When a Si atom (bonded to 1 H at 1.47 Å and 3 O at 1.63 to 1.65 Å; 1.6 Å from the defect's centre; 2.6 Å into the amorphous SiO2 from the interface) at an O dangling bond (backed by one Si) (charge +1; 4.2 Å into the amorphous SiO2 from the interface) in a stack of SiO₂/Si(111) is calculated with r2SCAN ΔSCF on HSE06 geometries (remark: atoms' shifts narrowly missed their lab check; one small model of the interface; atoms move off their sites; the defect has rebonded away from its first site; a final state kept from drawing electrons into an empty level; the frozen core made Si's shifts 12% too large in test molecules; includes this model's interface dipole; not converged with the cell's size), the silicon 2p core-electron binding energy relative to its average inside the Si with the defect absent is 3.80 eV.

We ran r2SCAN ΔSCF on HSE06 geometries on a Si atom (bonded to 3 O at 1.63 to 1.67 Å and 1 Si at 2.48 Å; 1.3 Å from the defect's centre; 5.3 Å into the amorphous SiO2 from the other interface) at an O vacancy (charge 0; 5.1 Å into the amorphous SiO2 from the interface) in a stack of SiO₂ with an underlying Si₃N₄ layer (remark: atoms' shifts narrowly missed their lab check; one small model of the interface; the frozen core made Si's shifts 12% too large in test molecules; includes this model's interface dipole) and found that its Si 2p XPS peak shift toward higher binding energy from the average position inside the amorphous Si₃N₄ before the defect is introduced is 1.09 eV.